DFT results

1. half-Heusler FeTaSb: DFT (r2SCAN) min. optical phonon freq. at Γ (imag. as negative) 181.1 1/cm
2. HfWNb2N4 [P-6m2]: PET-MAD-S 1.6 (machine-learned potential) min. optical phonon freq. at Γ (imag. as negative) 81.28 1/cm
3. zinc-blende AlP [F-43m, #216], +1% biaxial strain in the (001) plane: DFT (PBEsol) min. optical phonon freq. at Γ (imag. as negative) 427.0 1/cm, mean κ_lat (T = 300 K) 84.32 W/mK, κ_ph(300 K) perpendicular to the c axis 86.01 W/mK, phonon thermal conductivity along the c-axis at room temperature 80.93 W/mK, average lattice thermal conductivity of the isotopically pure crystal at room temperature 84.32 W/mK; vs experiment: unstrained AlP (F-43m): thermal conductivity = 0.9 W/(cm K) (300 K); unstrained AlP (sphalerite, F-43m): thermal conductivity = 92 W/(m K) (300 K); unstrained AlP (zincblende, F-43m): thermal conductivity = 0.9 W/(cm K), or 90 W/(m K)
4. 2H-SiC [P63mc], -2.25% biaxial strain in the (10-10) plane, other dimensions held: DFT (PBEsol) min. optical phonon freq. at Γ (imag. as negative) 248.7 1/cm